{"compound": "largely disordered Ca3Y electrode on amorphous Al2O3, with 4.5 interfacial O atoms per nm²", "method": "r2SCAN with HSE06 band edges", "remark": "a learned potential made the glass; doubtful", "p-type Schottky barrier height [eV]": 5.26}
{"compound": "Ga3La electrode on amorphous Al2O3", "method": "r²SCAN", "remark": "a learned potential made the glass; this method failed a lab check: effective work function on HfO₂", "effective work function [eV]": 3.381}
{"compound": "Pnma PtSi(101) on F-43m BP(110)", "method": "r2SCAN+rVV10", "remark": "this method failed a lab check: work of separation", "ideal work of separation [J/m²]": 1.93}
{"compound": "WSe2 on CdI2", "method": "r2SCAN+rVV10", "interfacial binding energy (E_b) [meV/Å²]": 12.69, "vdW gap width [Å]": 3.699, "interface dipole energy [eV]": 0.051}